- vanadium platinum sulfide (VPtS₄) [P2/m, No. 10]: RPBE net moment 0.18 μB per atom
- bcc Fe [Im3̄m, No. 229]: r²SCAN net moment 2.65 μB per atom [observed: saturation moment per atom = 2.22 μB (from saturation magnetisation)]
- lead titanium ruthenium oxide (Pb₂TiRuO₆) [Pmm2, No. 25], ε_biax = -1.6% in the (001) plane: HSE net moment 0.20 μB per atom
- 1T-VLiS₂: AM05 (remark: not the ground state; doubtful: it relaxed to a cell whose proportions differ from the given one's by over 8%) net moment 0.00 μB per atom